{"formula": "α-quartz SiO2", "sg": "P3221", "case": "Hf on Si's site next to interstitial F, net spin 1 μB at charge 0 and 0 μB at charge -1, in a metastable form at charge -1", "xc": "HISS", "remark": "such values missed their lab check", "vertical photoluminescence energy for electron capture at charge 0 [eV]": 4.34, "Franck-Condon photoionization energy for electron release from charge -1 [eV]": 8.15, "vertical transition energy for radiative hole capture, initial charge state -1 [eV]": 0.82, "vertical hole photoionization energy of the defect in charge state 0 [eV]": 4.64}
{"formula": "monoclinic HfO2", "sg": "P21/c", "case": "S on O's site next to Ta on Hf's site, charge 0, spin 1/2, on the O site with 3 Hf at a mean 2.08 Å, about C1 symmetry, nucleus: Hf with 7 O at 2.04 to 2.24 Å, 3.35 Å from the atom with the most spin", "xc": "PBEsol on HSE06 geometries", "atomic spin population (Voronoi partitioning) [electrons]": 0.020}